First-principles data

Q: What does revPBE+D3 give for I substituting for Se in a sheet of GeSSe (substituted fraction x = 1/12) (remark: doubtful)?
A: The energy of substitution is -0.96 eV.

Q: What does r2SCAN+D3(BJ)-ATM give for Ca substituting for Y in MgYAg intermetallic (space group P31m, No. 157) (substituted fraction x = 1/9) (remark: doubtful: it includes the strain energy of another functional's geometry)?
A: The energy of substitution is 0.21 eV.

Q: What does PBE+D3 give for As substituting for S (site 2 of 3) in Sn4S7Se (space group R3m) (1 in 14) (remark: doubtful: it includes the strain energy of another functional's geometry)?
A: The energy of substitution is 1.92 eV.

Task: estimate the LDA result for Ga substituting for Sn in Si4Ge3Sn (space group R3m) (1 in 4).
Answer: energy of substitution -0.21 eV

Q: What does TPSS give for Cl substituting for O (2-fold site) in Au2O3 (auric oxide) (space group Fdd2, No. 43) (substituted fraction x = 1/18) (remark: doubtful: it includes the strain energy of another functional's geometry)?
A: The energy of substitution is 1.05 eV.

Q: What does PBEsol give for In substituting for Pt (4-fold site) in Pt2HgSe3 (space group P-3m1) (1 in 12) (remark: doubtful: it includes the strain energy of another functional's geometry)?
A: The energy of substitution is 0.25 eV.

Task: estimate the PET-OMat-S (machine-learned potential) result for Fe substituting for vanadium in hafnium vanadium telluride HfVTe4 (space group P2/m, No. 10) (substituted fraction x = 1/4) (remark: doubtful: it includes the strain energy of another functional's geometry).
Answer: energy of substitution 1.02 eV

Q: What does r2SCAN give for N substituting for P in ordered AlP0.25As0.5Sb0.25 (space group P-42m, No. 111) (substituted fraction x = 1/8)?
A: The energy of substitution is 0.52 eV.

Task: estimate the r2SCAN result for Sb substituting for Sn (site 2 of 2) in hafnium tin oxide HfSn3O8 (space group C222, No. 21) (substituted fraction x = 1/12) (remark: doubtful: two programs disagree under PBEsol).
Answer: energy of substitution 2.11 eV

Q: What does PBEsol give for N substituting for Ge in Si4GeC3 (space group P-43m) (1 in 4) (remark: doubtful: it includes the strain energy of another functional's geometry)?
A: The energy of substitution is -4.95 eV.

Task: estimate the r2SCAN result for Pb substituting for Li in ordered Li0.5Na0.5AgO (space group C2/c, No. 15) (substituted fraction x = 1/4) (remark: doubtful: it includes the strain energy of another functional's geometry).
Answer: energy of substitution 2.72 eV

Q: What does PBEsol give for Cr substituting for V in Ti3V2Si3 (space group P63/mcm) (1 in 8)?
A: The energy of substitution is 0.38 eV.

Task: estimate the r2SCAN result for Al substituting for Ge (site 2 of 2) in Ge5HfN8 (space group I-4, No. 82) (substituted fraction x = 1/10).
Answer: energy of substitution -1.64 eV

Q: What does PBEsol give for Ga substituting for Ge (site 3 of 3) in ordered Pd2Ge0.5Si0.5 (space group P-6, No. 174) (substituted fraction x = 1/6) (remark: doubtful: it includes the strain energy of another functional's geometry)?
A: The energy of substitution is -0.21 eV.

Task: estimate the PBEsol+D3 result for Si substituting for Al (site 2 of 2) in ordered AlAs0.5Sb0.5 (space group P2, No. 3) (substituted fraction x = 1/12) (remark: doubtful: it includes the strain energy of another functional's geometry).
Answer: energy of substitution 1.40 eV

Q: What does PBEsol give for In substituting for Sn in hafnium tin oxide HfSnO4 (space group Pmn21, No. 31) (substituted fraction x = 1/4) (remark: doubtful: it includes the strain energy of another functional's geometry)?
A: The energy of substitution is 2.41 eV.

Q: What does PBEsol+D3(BJ) give for Pb substituting for In in InGaAl2O6 (space group Cm) (1 in 4) (remark: doubtful: it includes the strain energy of another functional's geometry)?
A: The energy of substitution is 2.96 eV.

Q: What does LDA give for As substituting for Te (site 1 of 3) in ordered Sb2Se1.5Te1.5 (space group Pm, No. 6) (substituted fraction x = 1/12) (remark: doubtful: it includes the strain energy of another functional's geometry)?
A: The energy of substitution is 0.54 eV.

Task: estimate the LDA result for Zn substituting for In in InBP2 (space group R3m, No. 160) (substituted fraction x = 1/7) (remark: doubtful: it includes the strain energy of another functional's geometry).
Answer: energy of substitution -1.08 eV

Q: What does PBE give for Si substituting for Sb in lanthanum bismuth antimonide La4BiSb (space group I4mm, No. 107) (substituted fraction x = 1/5)?
A: The energy of substitution is 1.31 eV.

Q: What does PBE give for O substituting for B in AlB2-type zirconium diboride (substituted fraction x = 1/16)?
A: The energy of substitution is 1.54 eV.

Task: estimate the SevenNet-0+D3(BJ) (machine-learned potential) result for Ga substituting for W (next to 3 S and 3 Te) in ordered W0.5Mo0.5S1.5Te0.5 (space group P3m1, No. 156) (substituted fraction x = 1/6).
Answer: energy of substitution 1.50 eV

Q: What does LAK give for Hf substituting for Nb in A15 triniobium aluminide (substituted fraction x = 1/24) (remark: doubtful: it includes the strain energy of another functional's geometry)?
A: The energy of substitution is 0.11 eV.

Q: What does PBEsol give for Nb substituting for Zr in ordered Hf1.5Zr0.5MoN3 (space group R3, No. 146) (substituted fraction x = 1/4)?
A: The energy of substitution is 0.36 eV.